DFT results

At the r2SCAN meta-GGA level, cubic Cs2Ca2(SO4)3 (space group P2_13) (remark: with most of the surface rearranged) shows a weighted surface energy of the Wulff shape of 0.52 J m⁻², a proportion of the equilibrium particle surface occupied by the dominant facet type of 44 %, an equilibrium crystal shape (ECS) flatness of 1, an equilibrium crystal shape (ECS) elongation of 1 and a 5 nm particle formation energy of -2.202 eV atom⁻¹.
At the r2SCAN meta-GGA level, tetragonal ThPtSi (space group I4_1md) shows a shear modulus of 42 GPa and a tensile modulus of 115 GPa.
At the r2SCAN meta-GGA level, Rb2Co3Ga13 (space group Pmma) shows a ρ_calc of 6.14 g cm⁻³, an energy relative to the most stable decomposition products of 49 meV atom⁻¹, an E_coh of 3.08 eV atom⁻¹ and a DOS at the Fermi level of 0.28 per eV per atom.
According to HSE06 hybrid DFT, tetragonal Li2BeGeS4 (space group I-4) has a theoretical bandgap of 3.89 eV.
At the r2SCAN+rVV10 level, orthorhombic RbK2VSe3S (space group Pnma) shows a bulk modulus B of 21 GPa.
At the HSE06 hybrid DFT level, cubic LiScIrSb (space group F-43m) shows a magnetic moment per atom of 0.00 Bohr magnetons per atom.
At the r2SCAN meta-GGA level, a He interstitial in monoclinic Sc6Hf2WC8 (space group Cm) (remark: in a cell of 17 atoms) shows a binding energy of a single interstitial He atom of -0.56 eV and a relaxation volume Ω_rel of an interstitial helium atom of 1.9 Å³.
At the r2SCAN meta-GGA level, a (100)-oriented cubic ZrNi4Sn surface (space group F-43m) shows a work function of 3.82 eV.
According to r2SCAN meta-GGA, tetragonal Pt4In (space group P4/mmm) has a ΔEf of -0.34 eV atom⁻¹.
According to r2SCAN meta-GGA, the (010) surface of PbPtCl4 (space group Cmc21) has a specific surface energy of 0.10 J m⁻².
At the r2SCAN meta-GGA level, cubic Au2HfAl (space group Fm-3m) shows a magnetic moment per atom of 0.00 Bohr magnetons per atom.
According to r2SCAN+rVV10, a (110)-oriented orthorhombic PtBr2F2 surface (space group Cmmm) has an electron affinity at the semilocal level of 6.44 eV and a depth of the valence band maximum below the vacuum level in semilocal DFT of 6.87 eV.
According to r2SCAN meta-GGA, orthorhombic HfTi2Ga (space group Cmcm) has a magnetic moment per atom of 0.00 Bohr magnetons per atom.
According to r2SCAN meta-GGA, Au5Zn (space group C2/m) has a magnetic moment per atom of 0.00 Bohr magnetons per atom.
According to r2SCAN meta-GGA, La7Cu6RhO21 (space group R-3) has a ΔEf of -2.28 eV atom⁻¹.
According to HSE06 hybrid DFT, Ca5Si2O8(O2) (space group P21/c) has a theoretical direct gap Eg^dir of 4.74 eV, a ρ_calc of 2.95 g cm⁻³ and an energy relative to the most stable decomposition products of 57 meV atom⁻¹.
At the r2SCAN meta-GGA level, the (031) surface of PbO (space group Imma) shows a specific surface energy of 0.23 J m⁻².
According to r2SCAN meta-GGA, orthorhombic Lu2OCl4 (space group Pnna) has a magnetic moment per atom of 0.00 Bohr magnetons per atom.
According to r2SCAN meta-GGA, Ta3Mo2Sb2 (space group I4/mmm) has a V/N of 20.3 Å^3/atom.
At the r2SCAN+rVV10 level, orthorhombic Pd33Se4 (space group Amm2) shows a ΔEf of -0.07 eV atom⁻¹.
At the HSE06 hybrid DFT level, rhombohedral Ca3SnO (space group R-3m) shows a theoretical bandgap of 1.02 eV.
According to r2SCAN meta-GGA, trigonal CdTi9S16 (space group P-3m1) has a V/N of 19.2 Å^3/atom.
At the r2SCAN meta-GGA level, ZrNiSb (space group Pnma) (elements: metals) shows a formation energy of the most stable exchange antisite pair of 2.77 eV.
According to evGW0, cubic Nb4Pt4In3Ga (space group P-43m) has a theoretical bandgap of 0.90 eV.